tetragonal Ca12O4SiSn3 (No. 123) by DFT-r2SCAN (remark: doubtful: the cell and its end members may not have kept one structure) => energy relative to the composition-weighted average of Ca3SiO and Ca3SnO in their Pnma forms 3.594 meV atom⁻¹